| formula | space group | functional | result |
|---|---|---|---|
| ScPt5As | P4/mmm | HSE06 | calculated band gap 0.00 eV |
| YNi2Cu4 | I4/mmm | r2SCAN | (ρλ)_max (worst transport axis) 22.4 ×10⁻¹⁶ Ω m² |